Calculated properties

At the DFT (PBE) level, orthorhombic BeEuCs4Te4 [I222] shows a crystallographic density Dx of 4.27 g/cm3 and a cohesive energy Ec of 2.82 eV atom⁻¹.
At the DFT (r2SCAN) level, RbCuF4 [P4/nmm] shows a crystallographic density Dx of 4.31 g/cm3, an energy above the convex hull of competing phases of -19 meV/atom and a cohesive energy Ec of 3.56 eV atom⁻¹.
According to r²SCAN+rVV10, monoclinic Al2HgTe4 [P21/m] has a crystallographic density Dx of 5.62 g/cm3 and a cohesive energy Ec of 3.01 eV atom⁻¹. Measurements on Al2HgTe4 (defect chalcopyrite, I-4) find a density of 5.81 g/cm³ (structure assignment marked uncertain).
At the r²SCAN+rVV10 level, trigonal La3K2Te4 [P-3m1] shows a crystallographic density Dx of 4.58 g/cm3, a cohesive energy Ec of 4.31 eV atom⁻¹ and a density of states at the Fermi level of 0.517 per eV per atom.
According to r²SCANh, orthorhombic AgClF [Cmmm] has a crystallographic density Dx of 4.46 g/cm3.
At the DFT (r2SCAN) level, trigonal SnNi9 [P-3m1] shows a crystallographic density Dx of 9.43 g/cm3, an energy above the convex hull of competing phases of 54 meV/atom, a cohesive energy Ec of 4.51 eV atom⁻¹ and a density of states at the Fermi level of 1.04 per eV per atom.
At the r²SCAN+rVV10 level, wolframite InTaO4 [P2/c] shows a crystallographic density Dx of 8.30 g/cm3, an energy above the convex hull of competing phases of -62 meV/atom and a cohesive energy Ec of 6.41 eV atom⁻¹.
According to r²SCAN+rVV10, monoclinic Sr2OI3 [C2/m] has a crystallographic density Dx of 4.53 g/cm3 and a cohesive energy Ec of 3.84 eV atom⁻¹.